DFT results

Th2Ni3ZnSi4 (P-4m2) by DFT-r2SCAN → total DOS at the Fermi energy calculated with SOC 0.29 per eV per atom
monoclinic Sn5In2Ca4 (P2/m, monoclinic) by DFT-r2SCAN → total DOS at the Fermi energy calculated with SOC 0.39 per eV per atom
Ta6MnSn2 (P-62m) by DFT-r2SCAN → total DOS at the Fermi energy calculated with SOC 0.58 per eV per atom
tetragonal Pt3Si (P4/mbm, tetragonal) by DFT-r2SCAN → total DOS at the Fermi energy calculated with SOC 0.18 per eV per atom, atomization energy per atom with SOC 5.46 eV atom⁻¹
Au2ZnGa (C2/c) by DFT-r2SCAN → total DOS at the Fermi energy calculated with SOC 0.28 per eV per atom
rhombohedral AgPt2Sr4 (R-3m, rhombohedral) by DFT-r2SCAN → total DOS at the Fermi energy calculated with SOC 0.56 per eV per atom
orthorhombic ZrHf2Ge (Cmcm, orthorhombic) by DFT-r2SCAN → total DOS at the Fermi energy calculated with SOC 0.70 per eV per atom
orthorhombic InTa5 (Cmmm, orthorhombic) by DFT-r2SCAN → total DOS at the Fermi energy calculated with SOC 0.90 per eV per atom
tetragonal Au2AgZr2 (P4/mbm, tetragonal) by DFT-r2SCAN → total DOS at the Fermi energy calculated with SOC 0.62 per eV per atom
LaNiIrAl5 (Imm2) by DFT-r2SCAN → total DOS at the Fermi energy calculated with SOC 0.32 per eV per atom, atomization energy per atom with SOC 4.84 eV atom⁻¹
orthorhombic Pt3Co (Cmmm, orthorhombic) by DFT-r2SCAN → total DOS at the Fermi energy calculated with SOC 0.68 per eV per atom, atomization energy per atom with SOC 5.11 eV atom⁻¹
tetragonal MnWNb6 (I4/mmm, tetragonal) by DFT-r2SCAN → total DOS at the Fermi energy calculated with SOC 1.00 per eV per atom, atomization energy per atom with SOC 6.08 eV atom⁻¹
tetragonal In2MnCuTe4 (I-42m, tetragonal) by r²SCAN+rVV10 → total DOS at the Fermi energy calculated with SOC 0.44 per eV per atom
monoclinic Ir3CaBa4O12 (C2/m, monoclinic) by DFT-r2SCAN → total DOS at the Fermi energy calculated with SOC 0.40 per eV per atom
tetragonal CuNi3U2Si4 (P-4m2, tetragonal) by DFT-r2SCAN → total DOS at the Fermi energy calculated with SOC 0.63 per eV per atom
cubic IrRh6Fe (Fm-3m, cubic) by DFT-r2SCAN → total DOS at the Fermi energy calculated with SOC 0.86 per eV per atom, atomization energy per atom with SOC 5.41 eV atom⁻¹
Zr2TiTe4 (C2/m) by r²SCAN+rVV10 → total DOS at the Fermi energy calculated with SOC 0.51 per eV per atom
tetragonal IrEu4 (I41/amd, tetragonal) by DFT-r2SCAN → total DOS at the Fermi energy calculated with SOC 1.35 per eV per atom
monoclinic PtSr2Ba (Cc, monoclinic) by DFT-r2SCAN → total DOS at the Fermi energy calculated with SOC 0.71 per eV per atom
Pt3CuSi5 (C2/c) by DFT-r2SCAN → total DOS at the Fermi energy calculated with SOC 0.26 per eV per atom, atomization energy per atom with SOC 5.18 eV atom⁻¹
hexagonal Hf2BBi (P63/mmc, hexagonal) by DFT-r2SCAN → total DOS at the Fermi energy calculated with SOC 0.47 per eV per atom
YPt2O6 (P-31m) by DFT-r2SCAN → total DOS at the Fermi energy calculated with SOC 0.82 per eV per atom, atomization energy per atom with SOC 5.01 eV atom⁻¹
hexagonal Zn4MgTh (P6/mmm, hexagonal) by DFT-r2SCAN → total DOS at the Fermi energy calculated with SOC 0.40 per eV per atom
tetragonal Au2Ti (I4/mmm, tetragonal) by DFT-r2SCAN → total DOS at the Fermi energy calculated with SOC 0.44 per eV per atom